First-principles data

InGaZnO4 quenched into the amorphous state at 270 K ps⁻¹, Zn atom (bonded to 4 O; 3.28 Å from the defect) at an O vacancy (charge 0; the missing O was bonded to 2 In and 2 Zn; nearest metals In at 1.4 Å, Zn at 2.0 Å, Zn at 2.0 Å, Zn at 3.3 Å and Ga at 3.3 Å)
functional: r2SCAN
remark: not checked against measurements; a learned potential made the glass; the structure isn't a minimum in HSE06; includes a lasting rearrangement of the glass; with the core hole its sign may differ
initial-state Zn 1s core-level binding energy shift relative to the Zn average in the defect-free film: -0.08 eV
initial-state Zn 1s core-level binding energy shift relative to the same atom in the defect-free structure: -0.07 eV